DFT results

optB88-vdW//r2SCAN+rVV10 run on W(110) (clean surface), reaction HfI4 → HfI3* + I* at a full inhibitor layer of trimethoxy(propyl)silane (bound by Si(nPr)(OMe)3 → SiC5H13O2* + CH2O* + ½ H2; 2.0 per nm²), 1.48 nm² supercell (remark: not checked against measurements; the inhibitors move aside, over an unknown barrier) finished: ΔE, separated reactants → adsorbed products = -1.16 eV
RPBE//rev-vdW-DF2 run on reaction Mo(CH2CHCH2)Cp(CO)2* → Mo(CH2CHCH)Cp(CO)2* + H* on Mo(110) (remark: this method puts whole depositions too far uphill) finished: Δ_rE for separately adsorbed species = -1.17 eV